Computed values

With r2SCAN, we obtain for MgRhGa4 (Pmma, No. 51) a volume-specific absorption cross-section σ_abs/V of a small sphere in H₂O (400–700 nm) of 9.4 μm²/μm³ and a volume-specific absorption cross-section σ_abs/V of a small sphere in H₂O (700–1350 nm) of 3.6 μm²/μm³.